First-principles data

| Crystal | Case | Functional | Remark | Result |
|---|---|---|---|---|
| Si/Ti-terminated C54-TiSi₂(131) with one Si atom 0.5 Å below the surface replaced by Br | bromine atom shifts off its nominal site on relaxing, crystal axes a < b < c | r²SCAN+rVV10 on rescaled rev-vdW-DF2 geometries | the same calculation in rev-vdW-DF2 missed its lab check on pure metals; metastable, as the impurity lies lower away from the site | substitution energy of Br for Si (Br referenced to gas-phase HBr minus ½ H₂, Si to solid Si) -0.01 eV; energy of the impurity at this site relative to the same kind of site 4.6 Å deep (negative means more stable here) -1.89 eV |
| Ir_Ru in Ru(0001) (site depth 2.1 Å) | - | r²SCAN+rVV10 on rescaled rev-vdW-DF2 geometries | the same calculation in rev-vdW-DF2 missed its lab check on pure metals | formation energy of substitutional Ir on the Ru site (referenced to the elemental solids) -0.06 eV; energy of the impurity at this site relative to the same kind of site 4.2 Å deep (negative means more stable here) 0.19 eV |
| Zn_Si defect 0.7 Å beneath the Si/Ti-terminated (210) surface of TiSi | unit-cell axes b < c < a | r²SCAN+rVV10 on rescaled rev-vdW-DF2 geometries | the same calculation in rev-vdW-DF2 missed its lab check on pure metals; run without spin, though it may be magnetic | formation energy of substitutional Zn on the Si site (referenced to the elemental solids) 1.50 eV; energy of the impurity at this site relative to the same kind of site 5.0 Å deep (negative means more stable here) 0.33 eV |
| Sb_Mo in Mo(100) (site depth 1.4 Å) | - | RPBE on rescaled rev-vdW-DF2 geometries | the same calculation in rev-vdW-DF2 missed its lab check on pure metals | ΔE for host + SbH₃(g) → host with Sb in place of one Mo + 3/2 H₂(g) + Mo(s) -0.26 eV; energy of the impurity at this site relative to the same kind of site 4.6 Å deep (negative means more stable here) -0.46 eV |
| Zr_Nb defect 0.7 Å beneath the Si-terminated (101̄2) surface of NbSi₂ | - | rev-vdW-DF2 | this method missed its lab check on pure metals | formation energy of substitutional Zr on the Nb site (referenced to the elemental solids) -0.20 eV; energy of the impurity at this site relative to the same kind of site 4.1 Å deep (negative means more stable here) -0.33 eV |